At the r2SCAN+rVV10 on rev-vdW-DF2 geometries level, an ordered monolayer of the sulfonic acid C8H18O3S (R-SO3H → RSO3* + ½ H2, R = octyl) on bare (111)-oriented nickel surface (surface density 4.81 molecules per nm², 1 in each cell) (remark: not checked against measurements) shows an energy of reaction per attached molecule starting from the unfunctionalised substrate and the gas (negative if downhill) of -2.08 eV and a Φ_bare of 5.00 eV. According to PBEsol on HSE06 geometries, the (Si_Zr + Nb_Zr) complex in monoclinic ZrO2 [P21/c] (charge 0, spin 1/2, about C1 symmetry, nucleus: Si with 4 O at 1.64 to 1.72 Å, part of the defect, 3.8 Å from the atom with the most spin) (remark: the isotropic part lacks core polarization) has an isotropic hyperfine constant a(²⁹Si) of -4.32 MHz and an axial component b of the ²⁹Si hyperfine tensor (A∥ = a + 2b) of -0.39 MHz. According to rev-vdW-DF2, an adlayer of atomic C on Al-terminated D023-ZrAl3(110) (1.47 nm² cell) (remark: the surface itself rearranges; lies above a mixture of thinner and denser layers in rev-vdW-DF2) has a work function at an adsorbate density of 4.1 nm⁻² of 4.48 eV, a mean Bader partial charge summed over each adsorbate, at 4.1 adsorbates per square nanometer of -2.75 e and a work function at an adsorbate density of 6.1 nm⁻² of 4.33 eV. At the RPBE ΔSCF on r2SCAN+rVV10 geometries level, an F atom (bonded to 2 Ta of the surface) of reacted NF3 (split into N (on Ta) and 3 × F (on Ta)) on bare (110)-oriented tantalum surface (0.81 nm⁻² coverage) (remark: its lab check passed, but had no case like this; other products may be lower) shows a F 1s core-level binding energy (CLBE, Fermi-level reference, aligned to one measured peak) of 684.73 eV. At the r2SCAN level, interstitial hydrogen near the 4H-SiC(0001)/Al2O3 interface (interface 2, 4H-SiC(000-1) (C face) against a-Al2O3, site 4.6 Å into the Al2O3, nearest neighbours 1 O for charge +1 and 1 O for charge -1) (remark: one site in one model; shallow levels aren't counted; includes a wider rearrangement of the stack; involves a charge that breaks a bond of the interface's own; the H stays a proton, with its electrons on the stack's own atoms; its depth differs with its charge) shows a stable charge state q at E_F = E_V (4H-SiC) of 1 e and an equilibrium charge state at E_F = E_C in 4H-SiC of -1 e. According to HSE06 ΔSCF on r2SCAN+rVV10 geometries, a C atom (in a molecule with no bond to the surface; bonded to 2 H, N and C; one of 4 alike) of intact adsorbed SiH2(NEt2)2 on β-Si3N4(0001) slab terminated by 6.0 NH2 and 6.0 NH per square nanometer of surface (0.67 nm⁻² coverage) (remark: not checked against measurements) has a shift in C 1s binding energy relative to C bonded to 2 H, N and C in gas-phase SiH2(NEt2)2 (BDEAS) of -1.13 eV. At the HISS level, the point defect W_i in baddeleyite-type HfO2 (μ_tot(q = +1) = 1 μB, μ_tot(q = 0) = 0 μB) (remark: the spin is unsure) shows a configuration-coordinate difference ΔQ between the q = +1 and q = 0 equilibrium geometries of 2.74 amu^½ Å and a maximum atomic displacement between charge states +1 and 0 of 0.15 Å. According to DD-r2SCAN, the point defect Ti_B in BN [F-43m] (μ_tot(q = 0) = 1 μB, μ_tot(q = -1) = 2 μB) (remark: such barriers missed their lab check, and real ones can be far lower) has a classical electron-capture energy barrier from the crossing of the configuration-coordinate curves, initial charge 0 of 0.10 eV and a Marcus barrier for electron capture in charge state 0 of 0.10 eV.